crystal & space group & case & method & a [Å] & cell parameter along the b axis [Å] & lattice constant c [Å] & ρ [g/cm3] & mean transverse normal strain [%] \\
\hline
orthorhombic ordered Ta$_{0.25}$Nb$_{0.75}$O$_2$ & Cmmm, orthorhombic & [001] axis strained uniaxially by -1% & DFT (PBEsol) & 6.981 & 6.988 & 5.716 & 6.999 & 0.312 \\